Calculated properties

## ZrNbO4 (P-4m2), +0.75% biaxial strain in the (001) plane
r²SCAN results
strain energy: 2.096 meV per atom
mean in-plane normal stress in the tension-positive convention: 4.409 GPa

## MgZnO2 (Cm), +1.5% uniaxial strain along [001]
rigid-ion Morse (force field) results
strain energy: 0.850 meV per atom
axial stress under uniaxial loading (tensile positive): 1.552 GPa

## Hg$_{2}$BrI (I4mm, no. 107), +1% biaxial strain in the (110) plane
SevenNet-0 (machine-learned potential) results
strain energy: 0.690 meV per atom
mean in-plane normal stress in the tension-positive convention: 0.279 GPa

## cubic perovskite ZrBaO$_{3}$, -1.6% uniaxial strain along [110]
r²SCAN results
strain energy: 3.212 meV per atom
axial stress under uniaxial loading (tensile positive): -3.996 GPa

## ZnCdS$_{2}$ (P3m1, no. 156), -1% biaxial strain in the (11-20) plane
PET-OMAD-S (machine-learned potential) results
strain energy: 1.440 meV per atom
mean in-plane normal stress in the tension-positive convention: -1.036 GPa

## SnHfO$_{4}$ (Cmmm, no. 65), +3% biaxial strain in the (001) plane, other dimensions held
GGA-PBE results
strain energy: 24.97 meV per atom
mean in-plane normal stress in the tension-positive convention: 9.616 GPa

## PbSi$_{3}$C$_{3}$Sn (P3m1, no. 156), +1.6% biaxial strain in the (0001) plane, other dimensions held
rev-vdW-DF2 results
strain energy: 8.877 meV per atom
mean in-plane normal stress in the tension-positive convention: 5.709 GPa

## HgCdSSe (R3m, no. 160), -2% biaxial strain in the (0001) plane
GGA-PBEsol results
strain energy: 6.489 meV per atom
mean in-plane normal stress in the tension-positive convention: -1.866 GPa

## γ-Ca2SiO4 (Pnma), +1.2% biaxial strain in the (010) plane
PET-MAD-S 1.6 (machine-learned potential) results
strain energy: 1.962 meV per atom
mean in-plane normal stress in the tension-positive convention: 1.879 GPa

## akimotoite (MgSiO3) (R-3), +3% biaxial strain in the (0001) plane, other dimensions held
MACE-MPA-0 (machine-learned potential) results
strain energy: 26.35 meV per atom
mean in-plane normal stress in the tension-positive convention: 14.65 GPa

## W$_{2}$Ta (Fmmm, no. 69), +2.4% uniaxial strain along [001], other dimensions held
MACE-MPA-0 (machine-learned potential) results
strain energy: 13.25 meV per atom
axial stress under uniaxial loading (tensile positive): 10.20 GPa

## wurtzite InAs (P63mc), -1% biaxial strain in the (0001) plane
GGA-PBE results
strain energy: 2.008 meV per atom
mean in-plane normal stress in the tension-positive convention: -1.092 GPa

## WGeO$_{4}$ (Pnna, no. 52), -1% biaxial strain in the (010) plane
r²SCAN results
strain energy: 1.953 meV per atom
mean in-plane normal stress in the tension-positive convention: -2.060 GPa

## Al$_{7}$GaAs$_{4}$Sb$_{4}$ (Cm, no. 8), +1.5% biaxial strain in the (100) plane
PET-MAD-S 1.6 (machine-learned potential) results
strain energy: 4.729 meV per atom
mean in-plane normal stress in the tension-positive convention: 1.920 GPa

## CoMoW$_{2}$ (Fm$\bar{3}$m, no. 225), +1.6% uniaxial strain along [111]
EAM (force field) results
strain energy: 3.599 meV per atom
axial stress under uniaxial loading (tensile positive): 4.702 GPa

## Ti$_{2}$ZrBa$_{3}$O$_{9}$ (Pmm2, no. 25), +1% uniaxial strain along [001]
rigid-ion Morse (force field) results
remark: doubtful
strain energy: 0.893 meV per atom
axial stress under uniaxial loading (tensile positive): 2.107 GPa